Simulation summary

copper dialuminide (I4/mcm), C16 structure, in shear on (110) along [001], other stresses relaxed by DFT (r2SCAN) (remark: the structure may change to another form before the highest stress; past the first instability in r2SCAN) → strain along the plane normal under 25.4% shear 5.2 %, strain along the plane normal under 26.2% shear 5.5 %, strain along the plane normal under 28% shear 6.1 %, strain along the plane normal under 31.5% shear 7.4 %, strain along the plane normal under 35% shear 9.0 %, strain along the plane normal under 36.8% shear 9.8 %
4H-SiC (P63mc), K on C's site, 4H polytype, hexagonal (h) C site, charge +1, 2 unpaired electrons by DFT (PBEsol) (remark: from a small supercell, whose images affect the defect strongly; sensitive to a small gap between the defect's levels; one k-point may split these falsely by several percent) → on-site IFC of K (softest axis) 5.2 eV/Å², K self-force constant in the principal direction of intermediate stiffness 5.4 eV/Å², on-site spring constant k_max of potassium in the direction of greatest stiffness 5.9 eV/Å²
bare Pt(111) substrate, ordered monolayer of the sulfonic acid C6H6O3S (R-SO3H → RSO3* + ½ H2, R = phenyl), 5 molecules per nm², 2 per cell by BEEF-vdW on rev-vdW-DF2 geometries (remark: not checked against measurements) → substrate workfunction (WF) before SAM deposition 5.92 eV
Ga-doped wurtzite ZnO with Ga on 8.33% of cation sites and charge-compensating vacancies on 4.17% of cation sites, stress-free, one quasi-random Zn42Ga4O48 cell by DFT (PBEsol) (remark: the same calculation in HSE06 missed its lab check) → calculated band gap Eg (counting any defect levels) 0.56 eV
RuTi (Pm-3m), rhenium impurity atoms dissolved, rich limits set by the pure elements or spontaneous vacancies, ignoring other compounds by DFT (r2SCAN) (remark: this method missed its lab check) → equilibrium Ea for Ru-vacancy-assisted diffusion from the ground-state site, Ru-rich 7.71 eV, equilibrium Ea for Ru-vacancy-assisted diffusion from the ground-state site, Ti-rich 6.01 eV
α-cristobalite SiO2(101) with 4.9 Si-H per nm², etch step (*O)3SiH + H2O(g) → (*O)2SiH(OH) + *OH (H2O breaking the Si-O back bond), 1.63 nm² cell by r2SCAN+rVV10 (remark: charges from the smooth valence density) → net Bader charge on the Si atom involved in the reaction at the transition state 3.11 e, net Bader charge on the H atom involved in the reaction at the transition state 0.67 e
amorphous In-Zn-O with In:Zn = 5:1, In atom (bonded to 5 O; 2.69 Å from the defect) at an O vacancy (charge +2; the missing O was bonded to 4 In; nearest metals In at 2.3 Å, In at 2.7 Å, In at 2.7 Å, In at 2.8 Å and In at 3.4 Å) by DFT (r2SCAN) (remark: not checked against measurements; a learned potential made the glass; without the cell's charged background, about 0.2 eV higher per unit of positive charge; with the core hole its sign may differ) → initial-state ΔBE(In 1s) vs. the In mean in the defect-free film 0.77 eV, initial-state ΔBE(In 1s) vs. the same atom without the defect 0.24 eV
the gas-phase dissociative electron attachment e⁻ + YCl2(NMe2) → YCl(NMe2) + Cl⁻ by B2GP-PLYP-D3(BJ)//ωB97X-D3(BJ) (remark: not checked against measurements) → 0 K thermochemical limit for the reaction 1.88 eV
interfacial N dangling bond backed by two Si and one Ga, with F added, in Si3N4 on the polar faces of Al0.25Ga0.75N, 1.4 Å into the amorphous Si3N4 from interface 1, the metal face, (0001), of Al0.25Ga0.75N against Si3N4 by HISS (remark: one site in one model; shallow levels aren't counted; a lower structure may be missing; the passivant doesn't stay bonded at the defect; the defect moves or rebonds away from this site; a nearby site is lower; a lower state of another sort isn't counted; the carrier is trapped on other atoms nearby) → energetically favoured charge state with EF at the top of the Al0.25Ga0.75N valence band 1 e, stable charge state for the Fermi level at the Al0.25Ga0.75N conduction band minimum -2 e
unsupported 6-cation-layer HfO2 (100) slab cleaved from the antipolar Pbca phase, indexed on a 10.0 × 5.2 × 5.0 Å cell, with 1 × (O replaced by 2 F) on each face per 26 Å² cell by PBEsol on r2SCAN+rVV10 geometries (remark: not checked against measurements; the bare film is only metastable) → ΔE per O → 2 F exchange vs. the bare slab (HF in, H2O out, negative if favorable) -2.425 eV
the second transition state in the aqueous cleavage of the Si-N bond of Si(NH2)F2-NHSiH3 (a cluster model of silicon nitride) by HO2⁻ (keeping its O-O bond), 3 further explicit waters, etchant at 1 mol/L, associative path; at this point: H transfer by B3LYP-D4/C-PCM → Si-N bond distance (bond to the leaving group) 1.738 Å, abs(ν_imag) 803 cm⁻¹
adsorbed SiH4 reacting with adsorbed F to give adsorbed SiH3 plus adsorbed HF on the Si-terminated (110) surface of Mo3Si precovered with 17.7 F per nm², 1.35 nm² cell by rev-vdW-DF2 (remark: not checked against measurements; the surface itself rearranges; it may split as it lands; the layer rearranges into a higher form than its reference, and a lower one may exist) → energy change of the surface reaction, each species adsorbed on its own 1.35 eV